Calculated properties

Compound & System & Theory & Remark & Result \\
\hline
the gas-phase reaction Si(CH3)2(N(CH3)2)2 + Si(OH)(NH2)3 → Si(CH3)2(N(CH3)2)(OSi(NH2)3) + HN(CH3)2 & second reactant: a molecular model of a silanol on nitride; surface modeled: silicon nitride & transition-state theory with Eckart tunneling on PW6B95-D3(BJ)//ωB97X-D3(BJ) & not checked against measurements; part of the path wasn't followed, so the barrier may be higher & log10 of the high-pressure-limit rate constant (cm³ molecule⁻¹ s⁻¹) at 100 °C -25.4; log10 of the high-pressure-limit rate constant (cm³ molecule⁻¹ s⁻¹) at 200 °C -23.7; log10 of the high-pressure-limit rate constant (cm³ molecule⁻¹ s⁻¹) at 300 °C -22.6; log10 of the high-pressure-limit rate constant (cm³ molecule⁻¹ s⁻¹) at 400 °C -21.8 \\
the reaction CHCHCHCC* → C2H2* + CHCC* on Si-terminated NbSi2(10-12) & - & harmonic transition-state theory on r2SCAN+rVV10//rev-vdW-DF2 & the same calculation in rev-vdW-DF2 missed its lab check on barriers; the surface itself rearranges; the barrier may be far too high, as the path may not begin at the reactant's lowest pose & log10 of the reverse rate coefficient in s⁻¹ per surface site at 300 °C, for unit coverages of the reacting species -1.0 \\
amorphous mixed oxide of indium, gallium and zinc in the atomic proportions 1:1:4 & O vacancy (charge +1; the missing O was bonded to 1 In, 1 Ga and 2 Zn; nearest metals Ga at 1.8 Å, Zn at 2.0 Å, In at 2.5 Å, Zn at 2.6 Å and Ga at 3.2 Å) & DFT (r2SCAN) & not checked against measurements; a learned potential made the glass; this form is never the stable one in HSE06 & root-mean-square width of the entire electron spin resonance spectrum arising from indium, gallium and hydrogen hyperfine interactions 59.1 mT; root-mean-square width of the entire electron spin resonance spectrum arising from indium, gallium and hydrogen hyperfine interactions (neglecting the nucleus that broadens it most) 8.5 mT; spin participation number divided by the number of atoms in the cell (N ≈ 160) 0.054 \\
organosilicate glass (SiCOH) with CH3/Si = 1 (Si$_{22}$C$_{22}$O$_{33}$H$_{66}$ model) & one HF molecule, at one cell's lowest site, centred 2.32 Å from the nearest atom of the undisturbed glass, closest contacts H to O 1.62 Å and F to H 2.41 Å, at rest & r2SCAN+rVV10 & the glass is a bond-switching model & harmonic vibrational frequency of the guest's highest mode with the glass atoms frozen 3380 cm⁻¹; harmonic vibrational frequency of the guest's 2nd highest mode with the glass atoms frozen 830 cm⁻¹; 3rd highest harmonic vibrational wavenumber of the guest in the rigid glass 750 cm⁻¹; harmonic vibrational frequency of the guest's 4th highest mode with the glass atoms frozen 200 cm⁻¹; harmonic vibrational frequency of the guest's 5th highest mode with the glass atoms frozen 90 cm⁻¹; harmonic vibrational frequency of the guest's 6th highest mode with the glass atoms frozen 60 cm⁻¹ \\